Simulation summary

Calculations on CsAu2Sn2 (I4/mmm) with r2SCAN meta-GGA yield a formation energy from the elements of -0.25 eV per atom.
Calculations on Hf2PSe2 (R-3m) with r2SCAN meta-GGA yield a formation energy from the elements of -1.50 eV per atom.
Calculations on Ba5Au4 (Cmce) with GGA-PBEsol yield a formation energy from the elements of -0.62 eV per atom.
Calculations on Y5AuTe4 (I4/m) with r2SCAN+rVV10 yield a formation energy from the elements of -1.46 eV per atom.
Calculations on Mg3Pd4Bi (Im-3m) with r2SCAN+rVV10 yield a formation energy from the elements of -0.55 eV per atom.
Calculations on ErCu6O8Cl (Fm-3m) with r2SCAN+U yield a formation energy from the elements of -1.31 eV per atom.
With r2SCAN+rVV10, we obtain for Mg3Al2Se6 (R-3m) a formation energy from the elements of -1.26 eV per atom.
Calculations on BaBiO2(NO3) (Cm) with r2SCANh yield a formation energy from the elements of -1.47 eV per atom.
With r2SCAN+rVV10, we obtain for alpha-Bi2O3 (P21/c) a formation energy from the elements of -1.35 eV per atom. In the lab, Bi2O3 (P21/c) shows a formation enthalpy of -573.9 kJ/mol.
With r2SCAN meta-GGA, we obtain for Pr2Pt3Si5 (Ibam) a formation energy from the elements of -1.04 eV per atom.
Calculations on Sn2Te5 (C2/m) with r2SCAN meta-GGA yield a formation energy from the elements of -0.08 eV per atom.
With r2SCAN meta-GGA, we obtain for ordered K0.5Li1.5Te (C2/m) a formation energy from the elements of -1.18 eV per atom.
With r2SCAN meta-GGA, we obtain for SrPtIn4 (Cmcm) a formation energy from the elements of -0.62 eV per atom.
With HSE06 hybrid DFT, we obtain for zabuyelite (Li2CO3) a formation energy from the elements of -1.98 eV per atom. Experimentally, it has a formation enthalpy of -289.7 kcal/mol (298 K).
Calculations on ZnSn2As2 (R-3m) with r2SCAN+rVV10 yield a formation energy from the elements of -0.05 eV per atom.
With HSE06 hybrid DFT, we obtain for Ca3WO6 (R-3) a formation energy from the elements of -2.87 eV per atom. Measurements on Ca3WO6 (P21/c) find a formation enthalpy of -2933 kJ/mol, or -3.0399 eV/atom (298 K).